{"formula": "Au₄Pd₅Mg₄", "sg": "C2/m", "case": "point defect Hg_Au (site 1 of 2), 25% Hg-doped", "xc": "r2SCAN+rVV10", "density of states within about 0.4 eV of the Fermi level [states/eV per atom]": 0.316}
{"formula": "Ta₂ZrBa₃O₉", "sg": "P4/mmm", "case": "neutral point defect V_O (site 3 of 4), supercell of 30 atoms", "xc": "r2SCAN-L", "density of states within about 0.4 eV of the Fermi level [states/eV per atom]": 0.298}
{"formula": "Cd₃ZnHf₂Mg₂", "sg": "Fmmm", "xc": "BLYP", "density of states within about 0.4 eV of the Fermi level [states/eV per atom]": 0.458}
{"formula": "Hf6CN5", "sg": "P2/m", "case": "neutral C-on-N antisite (site 3 of 3), 24-atom cell", "xc": "DFT (LDA)", "density of states within about 0.4 eV of the Fermi level [states/eV per atom]": 0.230}
{"formula": "BiNi₂SbP₂", "sg": "P2₁", "xc": "MS-PBEl", "density of states within about 0.4 eV of the Fermi level [states/eV per atom]": 0.365}
{"formula": "Nb2VAu2", "sg": "I4/mmm", "case": "Mn substituting for V, 1 in 5", "xc": "HISS", "density of states within about 0.4 eV of the Fermi level [states/eV per atom]": 0.454}
{"formula": "Rh₃WMg₂", "sg": "P4/mmm", "case": "point defect Au_Rh (next to 8 Mg and 4 Rh), 1 out of 12", "xc": "r2SCAN+SOC", "density of states within about 0.4 eV of the Fermi level [states/eV per atom]": 0.544}
{"formula": "Sn₃Si₅C₆Ge₂", "sg": "R3m", "xc": "r2SCAN+rVV10", "density of states within about 0.4 eV of the Fermi level [states/eV per atom]": 0.122}
{"formula": "Al₄Cu₂Co", "sg": "C2/m", "case": "point defect Ni_Cu, 1 out of 10", "xc": "DFT-r2SCAN", "density of states within about 0.4 eV of the Fermi level [states/eV per atom]": 0.498}
{"formula": "BiY₂PS₂", "sg": "P4̄m2", "xc": "DFT-r2SCAN", "remark": "doubtful", "density of states within about 0.4 eV of the Fermi level [states/eV per atom]": 0.046, "energy of mixing from YBiS and YPS in the P4/nmm structure [meV/atom]": -41.83}
{"formula": "Mn₆BGe₂", "sg": "P6̄2m", "case": "neutral point defect V_Mn (13-fold site), supercell of 27 atoms", "xc": "DFT-HSE06", "density of states within about 0.4 eV of the Fermi level [states/eV per atom]": 0.359, "spin polarisation near the Fermi level [%]": -39.61, "net spin moment of the cell [μB]": 58, "largest spin moment on one atom [μB]": 3.742}
{"formula": "In₂NbTa₂Se₆", "sg": "R32", "xc": "r2SCAN-L", "density of states within about 0.4 eV of the Fermi level [states/eV per atom]": 0.348}
{"formula": "Sn₃Mg", "sg": "I4/mmm", "case": "point defect In_Sn (site 2 of 2), 1 out of 24", "xc": "DFT-HSE06", "density of states within about 0.4 eV of the Fermi level [states/eV per atom]": 0.437}
{"formula": "Ni₂ZrSi₂", "sg": "I4/mmm", "case": "point defect Mn_Ni, 1 out of 10", "xc": "DFT-PBEsol", "density of states within about 0.4 eV of the Fermi level [states/eV per atom]": 0.598}
{"formula": "D03 AlCu₃", "xc": "DFT (LDA)", "density of states within about 0.4 eV of the Fermi level [states/eV per atom]": 0.267}
{"formula": "AgRhMg₆", "sg": "I4/mmm", "case": "neutral point defect V_Rh, supercell of 72 atoms", "xc": "r2SCAN+D3(BJ)", "density of states within about 0.4 eV of the Fermi level [states/eV per atom]": 0.329}
{"formula": "SrNi2Si2N", "sg": "I4/mmm", "xc": "DFT-HSE06", "density of states within about 0.4 eV of the Fermi level [states/eV per atom]": 0.253}
{"formula": "δ-tungsten mononitride", "case": "point defect B_N, 5.56% B-doped", "xc": "DFT-PBEsol", "density of states within about 0.4 eV of the Fermi level [states/eV per atom]": 0.468}
{"formula": "Nb₂Ta₆Ti", "sg": "P3̄m1", "case": "point defect Mo_Nb, 1 out of 8", "xc": "DFT-r2SCAN", "density of states within about 0.4 eV of the Fermi level [states/eV per atom]": 1.291}
{"formula": "AlNi₄PdP", "sg": "P4/mmm", "case": "point defect Ge_Al, 1 out of 4", "xc": "DFT-PBEsol", "density of states within about 0.4 eV of the Fermi level [states/eV per atom]": 0.348}
{"formula": "MgRh4ZnGa2", "sg": "P4/mmm", "case": "Hg substituting for Zn, 1 in 4", "xc": "DFT-PBEsol", "density of states within about 0.4 eV of the Fermi level [states/eV per atom]": 0.327}
{"formula": "Cu₂BeGeSe₄", "sg": "I4̄2m", "xc": "DFT (LDA)", "density of states within about 0.4 eV of the Fermi level [states/eV per atom]": 0.174}
{"formula": "Al₃PdRh₂", "sg": "P4/mmm", "case": "point defect Ni_Pd, 1 out of 4", "xc": "DFT-PBEsol", "density of states within about 0.4 eV of the Fermi level [states/eV per atom]": 0.368}
{"formula": "Sc6SbAs3S2", "sg": "P-1", "case": "neutral As-on-Sc antisite (next to 3 As and 3 S), 36-atom cell", "xc": "r2SCAN+SOC", "density of states within about 0.4 eV of the Fermi level [states/eV per atom]": 0.328}
{"formula": "antiperovskite GaCr₃N", "sg": "Pm3̄m", "xc": "AM05", "density of states within about 0.4 eV of the Fermi level [states/eV per atom]": 1.073}
{"formula": "AlPdFeHf", "sg": "I4̄m2", "case": "neutral point defect Pd_Hf, supercell of 32 atoms", "xc": "DFT-r2SCAN", "density of states within about 0.4 eV of the Fermi level [states/eV per atom]": 0.539, "net spin moment of the cell [μB]": 0.000, "largest spin moment on one atom [μB]": 2.468}
{"formula": "BiSn₂In₉", "sg": "P4/mmm", "case": "neutral point defect Inᵢ, supercell of 24 atoms", "xc": "DFT-HSE06", "density of states within about 0.4 eV of the Fermi level [states/eV per atom]": 0.418}
{"formula": "UNi4Zn", "sg": "F-43m", "case": "Co substituting for Ni, 1 in 16", "xc": "DFT-r2SCAN", "density of states within about 0.4 eV of the Fermi level [states/eV per atom]": 1.169}
{"formula": "GaAg₃Mg₄", "sg": "P4/mmm", "case": "point defect In_Mg (8-fold site), 1 out of 16", "xc": "DFT-HSE06", "remark": "doubtful", "density of states within about 0.4 eV of the Fermi level [states/eV per atom]": 0.292}
{"formula": "W₃V₂N₅", "sg": "Cm", "case": "neutral point defect Oᵢ, supercell of 30 atoms", "xc": "HSEsol", "density of states within about 0.4 eV of the Fermi level [states/eV per atom]": 0.345}
{"formula": "VTiCSi", "sg": "Pmm2", "case": "neutral vanadium-on-Ti antisite (12-fold site), supercell of 32 atoms", "xc": "DFT (LDA)", "density of states within about 0.4 eV of the Fermi level [states/eV per atom]": 0.670}
{"formula": "Ni₃Ir₈", "sg": "C2/m", "xc": "optB88-vdW", "density of states within about 0.4 eV of the Fermi level [states/eV per atom]": 1.209}